Simulation summary

compound  space group  case  functional  remark  result
CdIn₂S₂Se₂  C2  neutral cadmium vacancy defect (Vac_Cd), 35-atom cell, from the pure elements  PBEsol  -  defect formation enthalpy ΔH_f 3.6 eV
HfWMo₂Si₈  Cmmm  neutral molybdenum vacancy defect (Vac_Mo), 24-atom cell  SOGGA  -  DOS within ~0.4 eV of E_F 0.312 states/eV per atom
Ti₂Sn₂SSe₇  P1  neutral selenium vacancy defect (Vac_Se) (site 4 of 5), 36-atom cell  rVV10  -  average displacement of first-nearest-neighbor atoms away from the defect site 0.276 Å; displacement d_max of the most displaced host atom 0.438 Å
ZrRh₃Ge₂  P6₃/mmc  -  PBEsol  -  C33 295.7 GPa; C44 72.43 GPa; polycrystalline Poisson's ratio ν (Hill average) 0.333; longitudinal acoustic velocity (polycrystalline average) 5.566 km/s; polycrystalline transverse sound velocity 2.785 km/s; θ_D from the mean sound velocity 376.9 K
Ca₂PbSnO₆  P2₁/c  -  r²SCAN+rVV10  -  theoretical E_g 2.1 eV
MnZnTi₂O₆  R3  aluminum-for-zinc substitution (Al_Zn), 1 in 4  HSE06  doubtful: the run may have ended in a false, metastable or unconverged electronic or spin state  net spin magnetization integrated over the cell 19 Bohr magnetons
Na₂CdTiO₄  I4̄  lead-for-sodium substitution (Pb_Na) (site 2 of 2), 25% Pb  PBEsol  -  net spin magnetization integrated over the cell 0.919 Bohr magnetons; largest local magnetic moment (spin contribution) 0.090 Bohr magnetons
BaMg₅Pt₂  Immm  (010) slab, 12.2 Å film  vdW-DF-C09  -  E_vac − E_F 2.5 eV